Calculated properties

crystal	symmetry	theory	result
TbAgPb	P63mc, no. 186	DFT (r2SCAN)	unscreened plasma energy of free electrons 1.87 eV; least unscreened plasma energy over polarisations 1.32 eV; lowest plasmon 12.70 eV; sunlight absorbed by an opaque piece 48 %; daylight through a 10 nm film 18 %; width of hyperbolic range 0.00 eV
BaSrPd	Imma, no. 74	DFT (r2SCAN)	unscreened plasma energy of free electrons 2.24 eV; least unscreened plasma energy over polarisations 2.09 eV; lowest plasmon 6.20 eV; plasmonic quality −ε1/ε2 at 633 nm 0.44; sunlight absorbed by an opaque piece 48 %; daylight through a 10 nm film 52 %
Zr7Co2Pd2	Imm2	DFT (r2SCAN)	unscreened plasma energy of free electrons 2.38 eV; least unscreened plasma energy over polarisations 1.66 eV; lowest plasmon 14.76 eV; plasmonic quality −ε1/ε2 at 633 nm 0.09; sunlight absorbed by an opaque piece 40 %; daylight through a 10 nm film 21 %
La4FeBi2	I4/mmm, no. 139	r2SCAN+rVV10	unscreened plasma energy of free electrons 2.88 eV; least unscreened plasma energy over polarisations 2.52 eV; lowest plasmon 10.49 eV; sunlight absorbed by an opaque piece 54 %; daylight through a 10 nm film 32 %; width of hyperbolic range 0.00 eV
Ca4Ge5Si2	P2/m, no. 10	DFT (r2SCAN)	unscreened plasma energy of free electrons 3.48 eV; least unscreened plasma energy over polarisations 3.12 eV; lowest plasmon 13.91 eV; sunlight absorbed by an opaque piece 47 %; daylight through a 10 nm film 26 %; width of hyperbolic range 0.00 eV
YIr6B5	C2/m	DFT (r2SCAN)	unscreened plasma energy of free electrons 3.86 eV; least unscreened plasma energy over polarisations 2.59 eV; lowest plasmon 23.41 eV; sunlight absorbed by an opaque piece 48 %; daylight through a 10 nm film 22 %; width of hyperbolic range 0.00 eV
HfZr2Sb2	P4/mbm, no. 127	DFT (r2SCAN)	unscreened plasma energy of free electrons 2.44 eV; least unscreened plasma energy over polarisations 2.39 eV; lowest plasmon 17.48 eV; sunlight absorbed by an opaque piece 46 %; daylight through a 10 nm film 27 %; width of hyperbolic range 0.00 eV
VMnFe2	F-43m, no. 216	DFT (r2SCAN)	unscreened plasma energy of free electrons 4.33 eV; lowest plasmon 9.38 eV; sunlight absorbed by an opaque piece 41 %; daylight through a 10 nm film 15 %; mean interband ε2 from 800 to 2500 nm 37
CaScB4	P6/mmm	DFT (r2SCAN)	unscreened plasma energy of free electrons 3.95 eV; least unscreened plasma energy over polarisations 1.41 eV; lowest plasmon 18.16 eV; sunlight absorbed by an opaque piece 55 %; daylight through a 10 nm film 41 %; width of hyperbolic range 0.44 eV
Ta4Nb5Rh	P4/mmm, no. 123	DFT (r2SCAN)	unscreened plasma energy of free electrons 6.01 eV; least unscreened plasma energy over polarisations 4.43 eV; lowest plasmon 21.48 eV; plasmonic quality −ε1/ε2 at 633 nm 0.59; sunlight absorbed by an opaque piece 31 %; daylight through a 10 nm film 25 %
LaPdAl5	P4/mmm, no. 123	DFT (r2SCAN)	unscreened plasma energy of free electrons 5.05 eV; least unscreened plasma energy over polarisations 3.55 eV; lowest plasmon 14.69 eV; sunlight absorbed by an opaque piece 40 %; daylight through a 10 nm film 18 %; width of hyperbolic range 0.00 eV
PrCu2Ge2	I4/mmm	DFT (r2SCAN)	unscreened plasma energy of free electrons 5.21 eV; least unscreened plasma energy over polarisations 5.14 eV; lowest plasmon 15.20 eV; plasmonic quality −ε1/ε2 at 633 nm 0.03; sunlight absorbed by an opaque piece 45 %; daylight through a 10 nm film 29 %